First-principles data

Task: estimate the r2SCAN+rVV10 result for monoclinic Hf0.5Zr0.5O2, space group P21/c, anion-doped with nitrogen (3.12% of anion sites) and containing 1.56% compensating oxygen vacancies (clamped to the polar phase's (111) plane at +2% biaxial strain, in its own lowest orientation, one quasi-random Hf16Zr16O61N2 cell).
Answer: mean BEC of Hf 5.14 e, mean BEC of Zr 5.25 e, mean BEC of O -2.62 e and mean BEC of N -3.11 e

Q: What does r2SCAN+rVV10 give for Hf0.5Zr0.5O2 in the tetragonal P42/nmc phase with Se at an anion-site fraction of 6.25% (stress-free, one quasi-random Hf16Zr16O60Se4 cell) (remark: the tetragonal cell is distorted, and is tetragonal only on average)?
A: The mean BEC of Hf is 5.27 e, the mean BEC of Zr is 5.36 e, the mean BEC of O is -2.72 e and the mean BEC of Se is -1.74 e.